First-principles data

rhombohedral Ba2CsIO6 (R-3, rhombohedral)
functional: r²SCAN
electron density of states mass: 0.61 m_e
effective density of conduction states at 300 K: 1.2e+19 per cm³
distance to the next conduction band: 1.62 eV
hole mass: 2.6 m_e
hole density of states mass: 5.1 m_e
effective density of valence states at 300 K: 2.9e+20 per cm³

trigonal Cl6CrHgNa (P-31c, trigonal)
functional: r2SCAN+U+rVV10
electron density of states mass: 11 m_e
effective density of conduction states at 300 K: 8.9e+20 per cm³
distance to the next conduction band of its spin: 0.00 eV
hole mass: 16 m_e
hole density of states mass: 16 m_e
effective density of valence states at 300 K: 1.5e+21 per cm³

cubic BiIrSe (P2_13, cubic)
functional: r²SCAN
electron density of states mass: 1.4 m_e
effective density of conduction states at 300 K: 4.1e+19 per cm³
distance to the next conduction band: 0.00 eV
hole mass: 0.41 m_e
hole density of states mass: 2.2 m_e
effective density of valence states at 300 K: 8.3e+19 per cm³

monoclinic BaS4TlV (P2_1/m, monoclinic)
functional: r2SCAN+rVV10
electron density of states mass: 2.2 m_e
effective density of conduction states at 300 K: 8.4e+19 per cm³
distance to the next conduction band: 0.07 eV
hole mass: 1.3 m_e
hole density of states mass: 2.5 m_e
effective density of valence states at 300 K: 1e+20 per cm³